Simulation summary

SrPt2P2 in P4/nmm was studied in r²SCAN, where its minimum platinum–phosphorus bond distance d_min equals 2.42 Å and its minimum strontium–phosphorus bond distance d_min equals 3.20 Å. Within r²SCAN, Au6Zn12Sn in R-3m, rhombohedral is found to have a d_NN(Zn–Zn) of 2.59 Å, a minimum gold–zinc bond distance d_min of 2.62 Å and a minimum zinc–tin bond distance d_min of 2.94 Å. Within r2SCAN+U, CeAc(BO3)2 in C2/c is found to have a minimum boron–oxygen bond distance d_min of 1.37 Å, a minimum cerium–oxygen bond distance d_min of 2.39 Å and a minimum actinium–oxygen bond distance d_min of 2.57 Å. Lu3Os in Pnma, orthorhombic was studied in r²SCAN, where its minimum lutetium–osmium bond distance d_min equals 2.69 Å. NaTlBr3 in C2/c, monoclinic was studied in r2SCAN+rVV10, where its minimum thallium–bromine bond distance d_min equals 2.72 Å and its minimum sodium–bromine bond distance d_min equals 2.96 Å. ZrTiNi in Pnma was studied in r²SCAN, where its minimum titanium–nickel bond distance d_min equals 2.44 Å and its minimum zirconium–nickel bond distance d_min equals 2.57 Å. Within r2SCAN+rVV10, C4H26B14N4O26 in P-1, triclinic is found to have a minimum hydrogen–oxygen bond distance d_min of 0.98 Å, a minimum hydrogen–nitrogen bond distance d_min of 1.03 Å, a minimum carbon–hydrogen bond distance d_min of 1.09 Å and a minimum boron–oxygen bond distance d_min of 1.35 Å. Within r2SCAN+rVV10, RbTl3U2Te6 in C2/m, monoclinic is found to have a minimum uranium–tellurium bond distance d_min of 2.90 Å, a minimum thallium–tellurium bond distance d_min of 3.28 Å and a minimum rubidium–tellurium bond distance d_min of 3.48 Å. Ce3Ni4Si4 in Immm, orthorhombic was studied in r²SCAN, where its minimum nickel–silicon bond distance d_min equals 2.29 Å, its minimum cerium–nickel bond distance d_min equals 3.04 Å and its minimum cerium–silicon bond distance d_min equals 3.05 Å. CuAu6In2 in P42/mnm was studied in r²SCAN, where its minimum copper–gold bond distance d_min equals 2.77 Å and its minimum gold–indium bond distance d_min equals 2.85 Å. Within r²SCAN, TaO2 in I4_1/amd, tetragonal is found to have a minimum tantalum–oxygen bond distance d_min of 2.01 Å. Within r²SCAN, LaRh2Zn4 in P4_2/mnm, tetragonal is found to have a minimum rhodium–zinc bond distance d_min of 2.56 Å and a minimum lanthanum–rhodium bond distance d_min of 3.06 Å. Within r²SCAN, LuSnSbO6 in P312 is found to have a minimum antimony–oxygen bond distance d_min of 1.99 Å, a minimum tin–oxygen bond distance d_min of 2.06 Å and a minimum lutetium–oxygen bond distance d_min of 2.26 Å. Within r2SCAN+U, InGaUBr6 in P-31c is found to have a minimum uranium–bromine bond distance d_min of 2.80 Å, a minimum gallium–bromine bond distance d_min of 3.09 Å and a minimum indium–bromine bond distance d_min of 3.30 Å. HfTi4Rh in C2/m, monoclinic was studied in r²SCAN, where its minimum titanium–rhodium bond distance d_min equals 2.55 Å, its d_NN(Ti–Ti) equals 2.68 Å and its minimum hafnium–rhodium bond distance d_min equals 2.75 Å. RbMnSbTe3 in P2_1/m, monoclinic was studied in r2SCAN+rVV10, where its minimum manganese–tellurium bond distance d_min equals 2.71 Å, its minimum antimony–tellurium bond distance d_min equals 2.86 Å and its minimum rubidium–tellurium bond distance d_min equals 3.68 Å. Ti6CoZn5 in Immm was studied in r²SCAN, where its minimum titanium–cobalt bond distance d_min equals 2.62 Å and its minimum titanium–zinc bond distance d_min equals 2.67 Å. Within r2SCAN+U, NaCaNpBr6 in P-31c, trigonal is found to have a minimum calcium–bromine bond distance d_min of 2.89 Å, a minimum neptunium–bromine bond distance d_min of 2.92 Å and a minimum sodium–bromine bond distance d_min of 3.04 Å. Ti4Pt2O in Fd-3m, cubic was studied in r²SCAN, where its minimum titanium–oxygen bond distance d_min equals 2.17 Å and its minimum titanium–platinum bond distance d_min equals 2.59 Å. Nb2Ni2GeSi in Pmc2_1, orthorhombic was studied in r²SCAN, where its minimum nickel–silicon bond distance d_min equals 2.28 Å, its minimum nickel–germanium bond distance d_min equals 2.35 Å and its minimum niobium–silicon bond distance d_min equals 2.63 Å. Within r2SCAN+rVV10, In2AlSe4 in I-42m, tetragonal is found to have a minimum aluminum–selenium bond distance d_min of 2.40 Å and a minimum indium–selenium bond distance d_min of 2.69 Å. Within r²SCAN, Ni5Pt6Ge in Immm, orthorhombic is found to have a minimum nickel–platinum bond distance d_min of 2.58 Å and a minimum platinum–germanium bond distance d_min of 2.62 Å. Au6GaSn2 in C2/m was studied in r²SCAN, where its minimum gold–gallium bond distance d_min equals 2.58 Å and its minimum gold–tin bond distance d_min equals 2.74 Å. Within r2SCAN+U, Li2PbPuCl8 in P-1, triclinic is found to have a minimum lithium–chlorine bond distance d_min of 2.34 Å, a minimum plutonium–chlorine bond distance d_min of 2.58 Å and a minimum lead–chlorine bond distance d_min of 2.84 Å. Within r2SCAN+rVV10, CsRbSiO2S in C2/m, monoclinic is found to have a minimum silicon–oxygen bond distance d_min of 1.59 Å, a minimum silicon–sulfur bond distance d_min of 2.09 Å, a minimum rubidium–oxygen bond distance d_min of 2.82 Å and a minimum cesium–oxygen bond distance d_min of 3.08 Å. ordered BaMg0.2Zn0.8 in P4/mmm, tetragonal was studied in r²SCAN, where its minimum barium–zinc bond distance d_min equals 3.50 Å and its minimum barium–magnesium bond distance d_min equals 3.77 Å. Within r2SCAN+U, CaMgMnO4F in C2/c, monoclinic is found to have a minimum manganese–oxygen bond distance d_min of 1.69 Å, a minimum magnesium–fluorine bond distance d_min of 1.90 Å and a minimum calcium–fluorine bond distance d_min of 2.25 Å. Within r²SCAN, VWMo in C2/m is found to have a minimum vanadium–molybdenum bond distance d_min of 2.66 Å and a d_NN(W–W) of 2.66 Å. LaTc3O12 in R3c was studied in r²SCAN, where its minimum technetium–oxygen bond distance d_min equals 1.68 Å and its minimum lanthanum–oxygen bond distance d_min equals 2.44 Å. TiV2 in I4/mmm, tetragonal was studied in r²SCAN, where its d_NN(V–V) equals 2.68 Å and its minimum titanium–vanadium bond distance d_min equals 2.73 Å. Within r2SCAN+rVV10, Er6MnBi2 in P-62m, hexagonal is found to have a minimum erbium–manganese bond distance d_min of 2.88 Å and a minimum erbium–bismuth bond distance d_min of 3.17 Å. Within r²SCAN, Li4Au5 in I4/mmm is found to have a d_NN(Au–Au) of 2.73 Å and a minimum lithium–gold bond distance d_min of 2.78 Å.